Computed values

formula & symmetry & experiment & method & remark & result \\
\hline
CeNi2Al3 & P6/mmm & - & rev-vdW-DF2 & - & heat of formation -0.6 eV/atom \\
antifluorite K$_2$O & Fm$\bar{3}$m & - & HSE06+D3 & - & calculated band gap 3.4 eV \\
CdCl2-type NiI2 & R-3m & a = 3.895, c = 19.63 Å (CdCl2 type, X-ray diffraction) & BLYP & it relaxed far from the starting structure & a 4.089 Å; c 35.332 Å \\
WB4 & P63/mmc & - & LAK & - & modulus of elasticity in shear (isotropic) 223 GPa; orientation-averaged Young's modulus 536 GPa; isotropic Poisson's ratio 0.202; single-crystal elastic constant C11 586 GPa; single-crystal elastic constant C12 106 GPa; single-crystal elastic constant C13 93.8 GPa \\